DFT results

YAuSi (space group #62), neutral Si-on-Au antisite defect (Si_Au), 24-atom supercell, referenced to the pure elements by BEEF-vdW (remark: doubtful: it includes the strain energy of another functional's geometry) -> defect formation energy 0.76 eV
antifluorite Mg2Ge (space group Fm-3m), Ti substituting for Mg, 1 in 32 by HSE -> net spin moment of the cell 2 μB, largest spin moment on one atom 0.479 μB
Sc2RuZn4 (space group P4/nmm), Zr substituting for Sc (10-fold site), 1 in 8 by HSE -> substitution energy 0.32 eV
BaLaS2F (space group P4/nmm), (100) surface, 8.3 Å film by HSEsol -> ionization energy 5.64 eV
AgIn3P2Te2 (space group #115), Si on the P site (Si_P), 1/8 substitution by GGA-PBEsol -> substitution energy 1.03 eV
Ag2CrBr6 (space group #148), 2D sheet, 2-layer-thick film by HSE (remark: doubtful: the run may have ended in a false, metastable or unconverged electronic or spin state) -> largest spin moment on one atom 3.072 μB
RbGaP (space group #12), neutral vacant Rb site (Va_Rb), 36-atom supercell, referenced to the pure elements by GGA-PBEsol -> defect formation energy 0.98 eV
Cr3CN (space group #63) by HISS -> density of states within about 0.2 eV of the Fermi level 0.507 states/eV per atom
Pd2CuIn(100) surface (space group #139), 8.1 Å thick layer by r2SCAN+SOC -> work function 4.45 eV
Sc3CoAl3Sn2(10-10) surface (space group #189), 18.0 Å thick layer by GGA-PBEsol -> surface energy 1.17 J/m2
π-Mg3FeAl9Si5, Cu on the Al site (Cu_Al) (3-fold site), 1/18 substitution by GGA-PBEsol -> density of states within about 0.4 eV of the Fermi level 0.248 states/eV per atom
YZr3C2S2(11-20) surface (space group #156), 8.6 Å thick layer by GGA-PBEsol -> work function 3.13 eV
D024 TiPt3 (space group P63/mmc), In substituting for Ti (site 1 of 2), 1 in 8 by r²SCAN -> substitution energy 2.30 eV
ThOsSi3 (space group #107), Ge on the Si site (Ge_Si) (5-fold site), x_Ge = 6.67% by GGA-PBEsol -> density of states within about 0.4 eV of the Fermi level 0.386 states/eV per atom
Zr3NbAl2C2(11-20) surface (space group #156), 6.5 Å thick layer by HSE (remark: doubtful: it includes the strain energy of another functional's geometry) -> surface energy 2.23 J/m2
ordered Sc0.4In0.2Al0.4N (space group #44), neutral In-on-Al antisite defect (In_Al) (site 1 of 2), 50-atom supercell, referenced to the pure elements by r2SCAN+D3(BJ) -> defect formation energy 3.16 eV
Al7NAs6 (space group #146) by r²SCAN -> lattice constant a 10.22 Å, lattice constant c 9.495 Å
Hf3Zr2Se10, neutral Hf-on-Zr antisite in a sheet, 30-atom cell by MS1 -> electron affinity 4.99 eV
W, substitutional Pb dopant (Pb_W), 1/54 substitution by HSE (remark: doubtful: it includes the strain energy of another functional's geometry) -> substitution energy 3.09 eV
ordered LaGa0.8Al0.2(101) surface (space group #123), 14.6 Å thick layer by HSE -> density of states within about 0.2 eV of the Fermi level 0.478 states/eV per atom
MgAu6Zn5 (space group #12), neutral vacant Zn site (Va_Zn) (site 2 of 3), 24 atoms per supercell by r²SCAN -> mean outward shift of the defect site's first shell of neighbours -0.114 Å, largest shift of a host atom 0.208 Å
LaRu2Ga2B (space group #123), Li on the Ga site (Li_Ga), 1/8 substitution by TM -> density of states within about 0.4 eV of the Fermi level 0.416 states/eV per atom
SrCaInN (space group #63) by PET-MAD-S 1.6 (machine-learned potential) -> shear modulus (Hill average) 28.36 GPa, Young's modulus (Hill average) 69.12 GPa, Poisson's ratio (Hill average) 0.219, longitudinal speed of sound in a polycrystal 4.244 km/s, transverse speed of sound in a polycrystal 2.546 km/s, elastic Debye temperature 289.3 K
YNi2GeP (space group I4mm), As substituting for Ge, 1 in 5 by DFT-LDA (remark: doubtful: it includes the strain energy of another functional's geometry) -> substitution energy -0.15 eV
Pd3Au12In (space group P4/mmm), neutral Au interstitial, 32-atom cell by r²SCAN -> density of states within about 0.4 eV of the Fermi level 0.284 states/eV per atom
VInF3 (space group C2/m) by GGA-PBEsol -> net moment 0.49 μB/atom
ZrAgZn2 (space group #123), Cu on the Zn site (Cu_Zn), 1/16 substitution by r²SCAN -> density of states within about 0.4 eV of the Fermi level 0.538 states/eV per atom
V2GaC (space group P63/mmc), Sb substituting for Ga, 1 in 8 by HSE (remark: doubtful: it includes the strain energy of another functional's geometry) -> substitution energy 0.96 eV
Ge2SiN4 (space group #141), Ga on the Ge site (Ga_Ge), 1/8 substitution by mBJ (remark: doubtful) -> net spin moment of the cell 1 μB
Y2Fe2CSi2 (space group #12), neutral vacant Fe site (Va_Fe), 28-atom supercell, referenced to the pure elements by r²SCAN -> defect formation energy 2.58 eV
Ti2RhPtCu2Al2 (space group #115), neutral vacant Cu site (Va_Cu) (site 2 of 2), 32 atoms per supercell by vdW-DF-cx -> density of states within about 0.4 eV of the Fermi level 0.609 states/eV per atom
Rb2GeCl4Br2 (space group #139), neutral vacant Rb site (Va_Rb), 36-atom supercell, referenced to the pure elements by MACE-MPA-0 (machine-learned potential) -> defect formation energy 3.97 eV